Calculated properties

amorphous In-Ga oxide (In:Ga = 1:5), Ga atom (bonded to 4 O; 2.72 Å from the defect) at interstitial H (charge -1; as H on metal; nearest metals Ga at 1.5 Å, Ga at 2.7 Å, Ga at 2.8 Å, Ga at 2.9 Å and Ga at 3.1 Å); HSE06 on r²SCAN geometries (remark: such values missed their lab check; a learned potential made the glass; usually not the lowest form at this charge; the sign means little, as η is near 1); ⁷¹Ga quadrupolar coupling constant C_Q -17.7 MHz
Ga-Zn-O in the amorphous phase (Ga:Zn at. ratio 2:1), Ga atom (bonded to 5 O at 1.84 to 2.30 Å), defect-free, quenched sample 8; HSE06 on r²SCAN geometries (remark: such values missed their lab check; a learned potential made the glass); ⁷¹Ga quadrupolar coupling constant C_Q -15.2 MHz
Ga-Zn-O in the amorphous phase (Ga:Zn at. ratio 5:1), Ga atom (bonded to 4 O; to 5 O without the defect; 2.34 Å from the defect) at an O vacancy (charge +2; the missing O was bonded to 4 Ga; nearest metals Ga at 2.0 Å, Ga at 2.1 Å, Ga at 2.3 Å, Ga at 2.4 Å and Ga at 3.6 Å); LAK on r²SCAN geometries (remark: such values missed their lab check; a learned potential made the glass; the sign means little, as η is near 1); ⁷¹Ga quadrupolar coupling constant C_Q -9.2 MHz
In-Ga-O in the amorphous phase (In:Ga at. ratio 1:2), Ga atom (bonded to 4 O at 1.76 to 1.92 Å), defect-free, quenched sample 7; r²SCAN (remark: such values missed their lab check; a learned potential made the glass; the sign means little, as η is near 1); ⁷¹Ga quadrupolar coupling constant C_Q 19.2 MHz; ηQ 0.97
amorphous Ga2O3, Ga atom (bonded to 4 O at 1.78 to 1.91 Å), defect-free, quenched sample 5; HSE06 on r²SCAN geometries (remark: such values missed their lab check; a learned potential made the glass; the sign means little, as η is near 1); ⁷¹Ga quadrupolar coupling constant C_Q 21.3 MHz
non-crystalline In–Ga–Zn oxide with [In]:[Ga]:[Zn] = 1:4:1, Ga atom (bonded to 4 O at 1.80 to 1.87 Å) (the higher in coupling of 2 such), defect-free, quenched sample 6; HSE06 on r²SCAN geometries (remark: such values missed their lab check; a learned potential made the glass); ⁷¹Ga quadrupolar coupling constant C_Q 18.8 MHz
amorphous In-Ga oxide (In:Ga = 2:1), Ga atom (bonded to 5 O at 1.86 to 2.09 Å), defect-free, quenched sample 6; r²SCAN (remark: such values missed their lab check; a learned potential made the glass; the sign means little, as η is near 1); ⁷¹Ga quadrupolar coupling constant C_Q -10.5 MHz; ηQ 0.92
Ga-Zn-O in the amorphous phase (Ga:Zn at. ratio 1:1), Ga atom (bonded to 4 O; 3.87 Å from the defect) at an O vacancy holding one H (charge +1; as H on metal; the missing O was bonded to 1 Ga and 2 Zn; nearest metals Zn at 1.6 Å, Zn at 1.9 Å, Ga at 2.8 Å, Ga at 3.2 Å and Ga at 3.4 Å); HSE06 on r²SCAN geometries (remark: such values missed their lab check; a learned potential made the glass; includes a lasting rearrangement of the glass); ⁷¹Ga quadrupolar coupling constant C_Q 12.9 MHz
non-crystalline In–Ga–Zn oxide with [In]:[Ga]:[Zn] = 2:3:1, Ga atom (bonded to 4 O; 3.51 Å from the defect) at interstitial H (charge +1; as a hydroxyl; nearest metals In at 2.5 Å, In at 2.6 Å, In at 2.8 Å, In at 2.9 Å and Ga at 3.1 Å); HSE06 on r²SCAN geometries (remark: such values missed their lab check; a learned potential made the glass); ⁷¹Ga quadrupolar coupling constant C_Q 12.1 MHz